Within HSE06 on r2SCAN geometries, a Zn atom (bonded to 4 O; 3.79 Å from the defect) at interstitial H (charge -1; as a hydroxyl; nearest metals Ga at 2.6 Å, Zn at 2.6 Å, Ga at 2.7 Å, Zn at 2.7 Å and In at 3.0 Å) in amorphous InGaZnO4 quenched at 270 K/ps (remark: such values missed their lab check; a learned potential made the glass; it may ionize in a larger cell; metals trap two of the electrons, and in HSE06 such forms are almost never as stable as charge +1; includes a lasting rearrangement of the glass) is found to have an electric quadrupole interaction constant C_Q(⁶⁷Zn) of 29.9 MHz.

the gas-phase protolysis Cu(iPr-amd) + CH3OH → Cu(CH3O) + HiPr-amd (HiPr-amd: N,N'-diisopropylacetamidine, iPr-amd: N,N'-diisopropylacetamidinate) was studied in ωB97X-D3(BJ), where its activation entropy at 298 K and 1 bar relative to the separated reactants on the singlet surface equals -186.8 J/(mol K) and its ZPE contribution to ΔH‡ relative to the separated reactants on the singlet surface equals -1.1 kJ/mol.